[r²SCAN] (100)-oriented Ag2BaIn5 surface (space group Immm), Ag2BaIn5-terminated, with Ag2BaIn5 beneath: mean of the two principal surface stresses (tension positive) = 1.5 N/m
[r²SCAN with HSE06 band edges] Na2O7Sb4 (space group C2/c), F on the O site, 8f site at (0.14, 0.14, 0.49), most favorable growth conditions for the defect: formation energy ΔEf with the Fermi level at the center of the bandgap = 0.76 eV
[HSE06] (001)-oriented BaCrF4 surface (space group I4/mcm), terminated by half a plane of Cr, with 2 F beneath, from the bulk band edges: ionization potential = 6.4 eV
[r²SCAN] (110)-oriented C3Y4 surface (space group I-43d), terminated by half a plane of C, with C and Y beneath, from the bulk band edges: EA = 2.6 eV
[r²SCAN with HSE06 band edges] AlK2LiP2 (space group Ibam), Li-site vacancy (remark: further charges may be stable): transition level ε(0/−) measured from the VBM = 0.32 eV, transition level ε(0/−) measured down from the CBM = 2.32 eV
[r²SCAN] L10 NiPt (space group P4/mmm), (100) surface, ending in Pt over Ni: work function φ = 4.9 eV
[HSE06] AsNbO5 (space group P4/n), F on the O site, Wyckoff 2c, x = 0.25, y = 0.25, z = 0.73 (remark: further charges may be stable): transition level ε(+/0) measured from the VBM = 3.83 eV, transition level ε(+/0) measured down from the CBM = 1.00 eV
[HSE06] Ca4BiSbO (space group I4mm), (101) surface, ending in half a plane of CaO over Ca, from the bulk band edges: EA = 1.5 eV
[r²SCAN with HSE06 band edges] CaLaGa3S7 (space group P21), S vacancy, site 2a at 0.19 0.0 0.11, in the growth that favours it most (remark: further charges may be stable): formation energy ΔEf with the Fermi level at the center of the bandgap = 1.26 eV
[r²SCAN] (010)-oriented GaNOZn surface (space group Pca21), ZnO-terminated, with GaN beneath: energy of occupied surface states above the valence band maximum = 0.10 eV, mean of the two principal surface stresses (tension positive) = -0.5 N/m
[r²SCAN] C16 Zr2Ni (space group I4/mcm), (101) surface, ending in Zr over Ni: work function φ = 3.5 eV
[r²SCAN with HSE06 band edges] SrY2O4 (strontium yttrium oxide) (space group Cmcm), Y-site vacancy: PL band width W(300 K) for electron capture by the -2 state = 0.63 eV
[HSE06] polar orthorhombic hafnia, migration of the Zr interstitial, doubly positive, unpaired electrons: 2 (remark: The search reached its limit of time before it had tried every likely hop, so a lower path is likelier than usual; r2SCAN's barrier changed by +0.51 eV from the smaller supercell to the larger, so it may not be converged in the cell's size; If the spin changes on the way, to 0 unpaired electrons, the barrier in r2SCAN could be as low as 2.00 eV; If the spin changes on the way, to 0 unpaired electrons, the barrier in HSE06 could be as low as 2.05 eV): migration energy barrier Em parallel to the (0 1 0) plane = 2.84 eV
[r²SCAN+rVV10] AgHI2 (space group Pccm): exfoliation energy = 10.8 meV Å⁻², layer exfoliation energy (ΔE_exf) = 53 meV/atom, E_exf (lower-energy stacking) = 14.5 meV Å⁻², IE (monolayer) = 5.99 eV
[r²SCAN] SrCaSn2O6 (space group Pmn21), (010) surface, ending in 2 O over Ca: energy of occupied surface states above the valence band maximum = 0.61 eV, depth of empty surface states below the conduction band minimum = 0.15 eV, mean of the two principal surface stresses (tension positive) = 0.3 N/m
[HSE06] α-Al2O3 (space group R-3c), C on Al's site next to a vacancy of Al (remark: v_Al(+2) can rearrange into a lower defect; the host may rearrange around v_Al(+2); v_Al can rearrange into a lower defect): E_bind for C_Al (q = +1) + V_Al (q = +2) -> (C_Al–V_Al) (q = +3) (isolated defects minus complex) = 0.74 eV
[r²SCAN with HSE06 band edges] O4SnTi (space group I41md), H interstitial (remark: further charges may be stable): number of unpaired electrons (q = +1) = 0.00, number of unpaired electrons (q = 0) = 1
[r²SCAN with HSE06 band edges] H6HfK2 (space group P-62m), H-site vacancy, Wyckoff site 3g, x = 0.69, y = 0, z = 0.5: transition level ε(+/0) measured from the VBM = 2.81 eV, transition level ε(+/0) measured down from the CBM = 2.07 eV, transition level ε(0/−) measured from the VBM = 4.59 eV, transition level ε(0/−) measured down from the CBM = 0.29 eV
[HSE06] Sr0.25Ca0.75MoO4 (space group I41/a), randomly substituted solid solution: calculated energy gap = 5.0 eV
[r²SCAN] (100)-oriented Al8ErFe4 surface (space group I4/mmm), Al-terminated, with Al and 4 Fe beneath and, on the other side, ErAl4-terminated, with Al beneath: γ_avg = 1.67 J/m2, mean tensile surface stress averaged over in-plane directions = 1.3 N/m
[r²SCAN] Co2Mn0.5Ti0.5Sn (space group Fm-3m), randomly substituted solid solution: ΔEf = -0.3 eV atom⁻¹
[DD-RSH-CAM] SrCa2P2 (space group P-3m1), P vacancy (remark: further charges may be stable): transition level ε(3+/2+) measured from the VBM = 0.13 eV, transition level ε(3+/2+) measured down from the CBM = 2.55 eV, transition level ε(2+/+) measured from the VBM = 1.09 eV, transition level ε(2+/+) measured down from the CBM = 1.59 eV
[r²SCAN+rVV10] AgAlTe2 (silver aluminum telluride) (space group I-42d), (102) facet, Te-terminated, with Ag2Al2Te2 beneath: depth of empty surface states below the conduction band minimum = 0.25 eV, mean of the two principal surface stresses (tension positive) = 0.4 N/m
[r²SCAN] (010)-oriented Al2NiTb surface (space group Cmcm), Tb-terminated, with 2 Al beneath: vertical relaxation of surface terbium (negative towards the centre of the slab) = -0.18 Å